Computed values

The etch step (*N)(*O)2SiF + HF(g) → (*O)2SiF2 + *NH (HF breaking the Si-N back bond, with a neighbouring group of the surface as the proton's relay) on amorphous Si2N2O with 1.7 NH2, 3.4 OH and 3.4 NH per nm² (at the Si that starts bonded to F at 1.59, O at 1.62, O at 1.62 and N at 1.70 Å, whose 1.70 Å bond breaks, 1.18 nm² cell) was studied in r2SCAN+rVV10 (remark: one patch of a glass that a learned potential made; one site of one small amorphous model; the surface is metastable, as it has a lower form), where its zero-point energy correction to the adsorption energy prior to reaction equals 0.06 eV.
The reaction InMe3 → InMe2* + Me* (dissociative adsorption) on (2×2) oxygen-covered Ru(0001) surface at 1/4 monolayer coverage in hcp sites (1.01 nm² surface cell) was studied in r2SCAN+rVV10, where its ZPE correction to the adsorption energy of the unreacted adsorbed state equals -0.03 eV and its change in zero-point energy from the separated reactants to the product equals 0.04 eV.
The ligand transfer Cl* + Htfac → tfac* + HCl (tfac = trifluoroacetylacetonate), which hands tfac to a top Cu atom (originally bonded to 3 Cl) on CuCl(110) (1.60 nm² surface cell) was studied in r2SCAN+rVV10 (remark: the whole slab distorted, so it may not be the real surface), where its ZPE correction to the adsorption energy before reaction equals 0.01 eV and its zero-point correction to ΔEr, non-interacting reactants to non-interacting products equals -0.16 eV.
Within r2SCAN+rVV10, the reaction O-SiH2(NMe2)* + O3 → O-SiH(NMe2)(OOOH)* (oxidant's insertion; following O-H* + SiH2(NMe2)2 → O-SiH2(NMe2)* + HNMe2; the grafted Si is bonded to one O of the surface) on α-cristobalite SiO2(101) with 4.9 single silanols per nm² (1.63 nm² cell) is found to have a ZPE correction to the adsorption energy of the unreacted adsorbed state of 0.06 eV and a change in zero-point energy from the separated reactants to the product of 0.19 eV.
The etch step COF2(g) → COF (on 1 O and 1 Zr) + F (on 2 Zr), with the surface's Zr-O and Zr-O formed, and Zr-O parted (COF2 breaking its C-F bond) on bare monoclinic ZrO2(001) (1.07 nm² cell) was studied in r2SCAN+rVV10 (remark: the surface is metastable, as it has a lower form), where its ZPE correction to the adsorption energy before reaction equals 0.04 eV and its ΔE_ZPE for the reaction, from isolated reactants to product equals 0.07 eV.
The etch step CH3F(g) → CH (on 2 Al and 2 Ru) + F (on 1 Al) + 2 H (each on 1 Al and 2 Ru) (CH3F breaking its C-F bond) on clean RuAl(110) (1.00 nm² surface cell) was studied in r2SCAN+rVV10 (remark: r2SCAN+rVV10's magnetism here may be an artefact), where its ZPE correction to the adsorption energy before reaction equals 0.03 eV and its ΔE_ZPE for the reaction, from isolated reactants to product equals -0.32 eV.
The etch step HF(g) → F (on 1 Y) + H (on 1 O) (HF splitting its H-F bond, starting over Y and O) on fluorinated bixbyite Y₂O₃(111) with 9.3 F/nm² (1.94 nm² surface cell) was studied in r2SCAN+rVV10 (remark: the surface has many forms, and lower ones may exist), where its ZPE correction to the adsorption energy before reaction equals 0.07 eV and its ΔE_ZPE for the reaction, from isolated reactants to product equals 0.10 eV.
The etch step CCl4(g) → CCl3 (on 2 Mg) + Cl (on 2 Mg), where the CCl3 is held only through its Cl, with no bond from its C to the surface (CCl4 breaking its C-Cl bond) on clean MgO(100) surface (1.41 nm² surface cell) was studied in r2SCAN+rVV10, where its zero-point energy correction to the adsorption energy prior to reaction equals 0.02 eV.
The ligand transfer F* + AlCl(CH3)2 → CH3* + AlFCl(CH3), which hands CH3 to a top Ga atom (originally bonded to 3 F and 2 O; already with 2 CH3 in place of as many F; already 2.8 Å from its original site) on fluorinated β-Ga₂O₃(010) with 11.6×10¹⁴ F/cm² (1.37 nm² surface cell) was studied in r2SCAN+rVV10 (remark: the surface is metastable, as it has a lower form), where its ZPE correction to the adsorption energy before reaction equals 0.04 eV.